* gaseous YbC10H12N in the saturated vapor over solid Yb2(C5H5)4(NH2)2, molecular crystal, space group I222: r2SCAN+rVV10//rev-vdW-DF2 (remark: the same calculation in rev-vdW-DF2 missed its lab check on differences between like compounds; melting and decomposition are ignored) amount fraction at the temperature at which the equilibrium vapour pressure is 1 Torr 5e-06
* gaseous Mg2(thd)2(dmamp)2 in the saturated vapor over solid Mg2(thd)2(dmamp)2, molecular crystal, space group P-1, 1 formula unit per primitive cell: rev-vdW-DF2 (remark: this method missed its lab check on differences between like compounds; melting and decomposition are ignored; this method overstates metal-organics' vapor pressures, on average over tenfold; a very soft mode may overstate the entropy and pressure; this functional's sublimation energies depend on the pseudopotentials) amount fraction at the temperature at which the equilibrium vapour pressure is 1 Torr 1
* gaseous Ti2(thd)2(OiPr)6 in the saturated vapor over solid Ti2(thd)2(OiPr)6, molecular crystal, space group P-1, 1 formula unit per primitive cell, hypothetical packing copied from the Hf analogue, an ordered model of a disordered crystal: r2SCAN+rVV10//rev-vdW-DF2 (remark: the same calculation in rev-vdW-DF2 missed its lab check on differences between like compounds; melting and decomposition are ignored; a very soft mode may overstate the entropy and pressure) amount fraction at the temperature at which the equilibrium vapour pressure is 1 Torr 5.6e-05
* gaseous Ga2(C4H11OSi)2(CH2SiMe3)4 in the saturated vapor over solid Ga2(C4H11OSi)2(CH2SiMe3)4 (C4H11OSi has SMILES C[Si](C)(C)C[O-], CH2SiMe3 has SMILES C[Si](C)(C)[CH2-]), molecular crystal, space group P-1, 2 formula units per primitive cell: r2SCAN-D4//rev-vdW-DF2 (remark: the same calculation in rev-vdW-DF2 missed its lab check on differences between like compounds; melting and decomposition are ignored; this method overstates metal-organics' vapor pressures, on average over tenfold) amount fraction at the temperature at which the equilibrium vapour pressure is 1 Torr 1
* gaseous VF5 in the saturated vapor over solid VF5, chain structure, space group Pnma, 8 formula units per primitive cell: r2SCAN+rVV10//rev-vdW-DF2 (remark: the same calculation in rev-vdW-DF2 missed its lab check on differences between like compounds; melting and decomposition are ignored) amount fraction at the temperature at which the equilibrium vapour pressure is 1 Torr 1